Computed values

- low-density a-InGaZnO4 (ρ = 5.24 g/cm³), O atom (bonded to 2 Ga and 2 Zn at 1.85 to 2.23 Å), pristine structure from quench run 7: r²SCAN with semicore states (remark: such values missed their lab check; a learned potential made the glass) nuclear quadrupole coupling constant C_Q of ¹⁷O 3.05 MHz
- amorphous oxide with a metal composition of In:Ga:Zn = 2:1:1, O atom (bonded to 2 In and 1 Ga; 3.74 Å from the defect) at interstitial H (charge +1; as a hydroxyl; nearest metals Zn at 2.5 Å, In at 2.5 Å, In at 2.6 Å, Ga at 2.7 Å and In at 3.1 Å): HSE06 on r²SCAN geometries (remark: such values missed their lab check; a learned potential made the glass) nuclear quadrupole coupling constant C_Q of ¹⁷O 5.86 MHz
- amorphous In-Ga-Zn oxide (In:Ga:Zn = 2:2:1), O atom (bonded to 2 In and 1 Ga; 3.91 Å from the defect) at interstitial H (charge +1; as a hydroxyl; nearest metals Ga at 2.3 Å, Ga at 2.5 Å, Ga at 2.6 Å, In at 2.7 Å and In at 3.5 Å): HSE06 on r²SCAN geometries (remark: such values missed their lab check; a learned potential made the glass; includes a lasting rearrangement of the glass) nuclear quadrupole coupling constant C_Q of ¹⁷O 5.65 MHz
- amorphous In-Ga-Zn oxide (In:Ga:Zn = 1:1:2), O atom (bonded to 1 Ga and 3 Zn; 3.39 Å from the defect) at an O vacancy holding one H (charge -1; as H on metal; the missing O was bonded to 1 In and 2 Zn; nearest metals Zn at 1.9 Å, Zn at 2.3 Å, Zn at 2.9 Å, In at 2.9 Å and Zn at 3.3 Å): LAK on r²SCAN geometries (remark: such values missed their lab check; a learned potential made the glass; it may ionize in a larger cell; metals trap two of the electrons, and in HSE06 such forms are almost never as stable as charge +1; includes a lasting rearrangement of the glass) nuclear quadrupole coupling constant C_Q of ¹⁷O 3.18 MHz
- amorphous oxide with a metal composition of In:Ga:Zn = 1:3:6, O atom (bonded to 1 In, 1 Ga and 1 Zn; 3.25 Å from the defect) at an O vacancy holding one H (charge +1; as H on metal; the missing O was bonded to 1 In, 1 Ga and 1 Zn; nearest metals Ga at 2.0 Å, Zn at 2.3 Å, In at 2.7 Å, Zn at 3.3 Å and Zn at 3.5 Å): r2SCAN (remark: such values missed their lab check; a learned potential made the glass; includes a lasting rearrangement of the glass) nuclear quadrupole coupling constant C_Q of ¹⁷O 4.27 MHz, asymmetry parameter of the nuclear quadrupole interaction 0.75
- amorphous In-Ga oxide (In:Ga = 3:1), O atom (bonded to 3 In and 1 Ga; 2.61 Å from the defect) at an O vacancy holding one H (charge -1; as H on metal; the missing O was bonded to 3 In and 1 Ga; nearest metals Ga at 1.3 Å, In at 1.7 Å, In at 2.6 Å, In at 2.6 Å and In at 3.7 Å): HSE06 on r²SCAN geometries (remark: such values missed their lab check; a learned potential made the glass; metals trap two of the electrons, and in HSE06 such forms are almost never as stable as charge +1) nuclear quadrupole coupling constant C_Q of ¹⁷O 2.94 MHz
- amorphous oxide with a metal composition of In:Ga:Zn = 3:1:2, O atom (bonded to 1 In, 1 Ga and 1 Zn; 3.66 Å from the defect) at interstitial H (charge -1; as a hydroxyl; nearest metals Zn at 2.5 Å, Ga at 2.9 Å, In at 2.9 Å, Ga at 2.9 Å and In at 3.0 Å): LAK on r²SCAN geometries (remark: such values missed their lab check; a learned potential made the glass; it may ionize in a larger cell; metals trap two of the electrons, and in HSE06 such forms are almost never as stable as charge +1) nuclear quadrupole coupling constant C_Q of ¹⁷O 5.17 MHz
- amorphous oxide with a metal composition of In:Ga:Zn = 2:1:2, O atom (bonded to 1 In and 3 Zn; 3.66 Å from the defect) at an O vacancy holding one H (charge +1; as H on metal; the missing O was bonded to 2 In and 2 Zn; nearest metals In at 2.1 Å, In at 2.3 Å, Zn at 2.5 Å, Zn at 3.1 Å and In at 3.7 Å): HSE06 on r²SCAN geometries (remark: such values missed their lab check; a learned potential made the glass; the sign means little, as η is near 1) nuclear quadrupole coupling constant C_Q of ¹⁷O 2.23 MHz
- amorphous In-Ga-Zn oxide (In:Ga:Zn = 1:3:2), O atom (bonded to 2 Ga and 1 Zn; 2.88 Å from the defect) at an O vacancy holding one H (charge -1; as H on metal; the missing O was bonded to 2 In and 1 Ga; nearest metals Ga at 1.8 Å, In at 1.8 Å, In at 2.0 Å, Ga at 3.2 Å and Ga at 3.2 Å): HSE06 on r²SCAN geometries (remark: such values missed their lab check; a learned potential made the glass; it may ionize in a larger cell; metals trap two of the electrons, and in HSE06 such forms are almost never as stable as charge +1) nuclear quadrupole coupling constant C_Q of ¹⁷O -4.52 MHz
- non-crystalline In-Ga oxide of metal composition In:Ga = 1:2, O atom (bonded to 2 In and 1 Ga; 3.67 Å from the defect) at interstitial H (charge -1; as a hydroxyl; nearest metals Ga at 2.4 Å, In at 2.5 Å, In at 2.8 Å, Ga at 2.9 Å and Ga at 3.0 Å): r2SCAN (remark: such values missed their lab check; a learned potential made the glass; it may ionize in a larger cell; metals trap two of the electrons, and in HSE06 such forms are almost never as stable as charge +1) nuclear quadrupole coupling constant C_Q of ¹⁷O 5.30 MHz, asymmetry parameter of the nuclear quadrupole interaction 0.67